r2SCAN predicts that trigonal SrYPt2Ga2 [P-3m1, #164] has a ΔHf of -1.1 eV atom⁻¹. r2SCAN gives tetragonal SrB2C2 [P4/mbm, #127] a ΔHf of -0.4 eV atom⁻¹.